formula	symmetry	case	method	ΔE_f [eV]
LaSc2S4I	P4/mmm	neutral S vacancy, 32-atom cell, from the pure elements	DFT-r2SCAN	3.43
h-BN-type MgO	-	neutral Mg self-interstitial, 32-atom cell, Mg-rich	DFT-PBE	5.96
orthorhombic FeNiB2	Amm2, No. 38	neutral missing B atom (site 2 of 2), 24-atom cell, from the pure elements	DFT-PBEsol	0.97
trigonal Hf2Nb3WN6	P3m1, No. 156	neutral W on the Hf site (site 1 of 2), 48-atom cell, from the pure elements	DFT-PBE	2.70